{"formula": "InAlSc4N6", "sg": "Pmmn", "case": "2 + 2 superlattice", "xc": "GGA-PBE", "mean bond length at the Al site for 6-fold coordination [Å]": 2.188}